crystal, symmetry, case, functional, remark, result
cyclo[CH2CH2CH2CH2CH] adsorbed on Ru/Si-terminated CsCl-type RuSi(110), -, -, RPBE//rev-vdW-DF2, the same calculation in rev-vdW-DF2 missed its lab check, ΔE_form (ref. CH₄(g) and H₂(g)) 5.31 eV
"amorphous multicomponent oxide with In, Ga and Zn cations in a mole ratio of 1:3:6", -, "Zn atom (neighbours O at 1.90, 1.92, 1.96 and 2.40 Å; nearest metal Ga at 2.96 Å; 4.17 Å from the defect) at an O vacancy holding one H (charge 0; as H on metal; the missing O was bonded to 2 Ga and 1 Zn; nearest metals Ga at 1.8 Å, Zn at 2.0 Å, Ga at 2.4 Å, Zn at 2.5 Å and Zn at 3.1 Å)", LAK on r2SCAN geometries, not checked against measurements; a learned potential made the glass; it may ionize in a larger cell; the isotropic part lacks core polarization; this form is never the stable one in HSE06, ⁶⁷Zn Fermi contact coupling constant 15.7 MHz; zinc-67 principal hyperfine parameter A of smallest magnitude 14.8 MHz; intermediate-magnitude principal value of the ⁶⁷Zn hyperfine tensor 15.2 MHz; principal value of A(⁶⁷Zn) with the largest magnitude 17.2 MHz
vapor-phase elimination of atomic I from AsO₂I to give AsO₂, -, -, ωB97M-V//ωB97X-D3(BJ), not checked against measurements, bond dissociation energy at 0 K 1.41 eV
the aqueous cleavage of the B-O bond of B(OH)2-OSi(OH)3 (a cluster model of borosilicate glass) by water (helped by NH3), -, "3 further explicit waters, etchant at 1 mol/L, associative path", r2SCAN-D4/SMD//B3LYP-D4, this method missed its lab check, "reactant-complex free energy at 25 °C, referenced to the free reactants -1.7 kJ mol⁻¹; G(TS1) − G(separated reactants) for B–O bond formation with H transfer at 25 °C 32.2 kJ mol⁻¹; ΔG of the adduct intermediate with respect to the separate reactants at 25 °C -4.2 kJ mol⁻¹; ΔG(isolated reactants → transition state 2) for cleavage of the B–O bond at 25 °C 29.0 kJ mol⁻¹; Gibbs free energy of the product complex relative to the separated reactants at 25 °C 1.1 kJ mol⁻¹"
CH₂C(C)CCHCHC* on Ru(0001), -, -, RPBE//rev-vdW-DF2, the same calculation in rev-vdW-DF2 missed its lab check, ΔE_form (ref. CH₄(g) and H₂(g)) 9.26 eV
alpha-Al2O3, R-3c, "C on Al's site next to C on Al's site, charge +2, Ci symmetry, local vibrational mode: the 6th highest of 6, mostly of atoms other than the defect's C and C", r2SCAN, -, fraction of the mode's kinetic energy on an O atom 1.32 Å from the defect's C (larger fraction of 2 such atoms) 0.17; fraction of the mode's kinetic energy on an O atom 1.32 Å from the defect's C (smaller fraction of 2 such atoms) 0.17; fraction of the mode's kinetic energy on an O atom 1.31 Å from the defect's C (larger fraction of 2 such atoms) 0.16; fraction of the mode's kinetic energy on an O atom 1.31 Å from the defect's C (smaller fraction of 2 such atoms) 0.16; fraction of the mode's kinetic energy on an O atom 1.27 Å from the defect's C (larger fraction of 2 such atoms) 0.15; fraction of the mode's kinetic energy on an O atom 1.27 Å from the defect's C (smaller fraction of 2 such atoms) 0.14
SiBr2Cl2 adsorbed on Si-terminated Mo5Si3(110), -, -, detailed balance with unit sticking on optB88-vdW//rev-vdW-DF2, the same calculation in rev-vdW-DF2 missed its lab check on binding energies, log10 of the desorption rate constant in s⁻¹ at 200 °C 11.3; log10 of the desorption rate constant in s⁻¹ at 300 °C 12.2; log10 of the desorption rate constant in s⁻¹ at 400 °C 12.8
Cl substituting for Mo at the coincidence interface of tetragonal MoSi2(110) with bcc Ta(110), -, "substituting on the most compressed Mo site, one solute atom per 1.06 nm², matched at 3:7 surface cells, rotated by 24.7°, Ta strained by 1.4% and -3.1%", r2SCAN, "not checked against measurements; an idealized interface, with no sites tried inside the Ta; a lower, rearranged form isn't counted", "segregation energy E_seg (zero: solute substituting in bulk MoSi₂, negative: bound) -0.33 eV"
melt-quenched amorphous InGaZnO₄ (quench rate 3 K/ps), -, "O atom (of a hydroxyl; neighbours In at 2.19 Å (which has 6 O), In at 2.21 Å (6 O), In at 2.26 Å (6 O); H at 1.021 Å; 1.02 Å from the defect) at interstitial H (charge +1; as a hydroxyl; nearest metals Ga at 2.5 Å, Ga at 2.6 Å, In at 2.6 Å, In at 2.7 Å and In at 2.7 Å), smeared by 1 eV, energy axis anchored to the peak position measured for ZnO", r2SCAN with a full core hole, not checked against measurements; a learned potential made the glass, maximum cross-section σ_max of the 1st of 2 O K-edge absorption peaks 0.65 Mb; O K-edge XAS intensity at the top of peak 2 of 2 (as a cross section) 1.43 Mb
Si, -, "Fᵢ center, charge +1, atom: Si with 1 F at 1.75 Å and 3 Si at 2.33 Å, 1.7 Å from the defect", PBEsol ΔSCF on r2SCAN geometries, such values missed their lab check; one k-point can split like atoms by about 0.3 eV; the frozen core may make Si's shifts 10 to 20% too large, ΔEB(Si 2p) relative to the perfect crystal 1.42 eV
"slab model of the monoclinic HfO₂ (110) surface (P21/c, free-standing, 8 cation layers)", -, 1 O replaced by 2 F apiece on each surface per 38 Å² cell, r2SCAN+rVV10, not checked against measurements, "interlayer separation Δz between cation planes 1 and 2 (plane 1 at the surface, two-face average) 1.400 Å; interlayer separation Δz between cation planes 2 and 3 (plane 1 at the surface, two-face average) 2.164 Å; interlayer separation Δz between cation planes 3 and 4 (plane 1 at the surface, two-face average) 1.480 Å; interlayer separation Δz between cation planes 4 and 5 (plane 1 at the surface, two-face average) 2.125 Å"
surface reaction N₂_ads → 2 N_ads at the Co/Si-terminated (100) surface of CoSi, -, -, RPBE//rev-vdW-DF2, -, activation barrier relative to the adsorbed reactant 3.02 eV; transition-state energy referenced to the vapour-phase reactant 2.42 eV